Simulation summary

Calculations on a (100) film of Zr2PdNi2 (about 10 Å thick (on the ordered crystal's own axes)) with HSE yield a DOS within ~0.2 eV of EF of 0.482 states/eV per atom.
With HSE, we obtain for NbCo2Al3 in P4/mmm a DOS within ~0.2 eV of EF of 0.308 states/eV per atom.
With HSE, we obtain for the (11-20) face of CoCu3 in P-6m2 (6.2 Å film) (remark: doubtful: the cells may be in different spin or electronic states, so their differences needn't come from the stated change) a DOS within ~0.2 eV of EF of 0.276 states/eV per atom, an electron spin polarization in an energy window around EF of -6.33 % and a largest on-site spin moment of 2.188 Bohr magnetons.
With DFT-LDA, we obtain for a (10-10) film of Y3Rh2Au3 (about 12 Å thick (on the ordered crystal's own axes), with Pd for the outermost Rh) (remark: doubtful) a DOS within ~0.2 eV of EF of 0.599 states/eV per atom.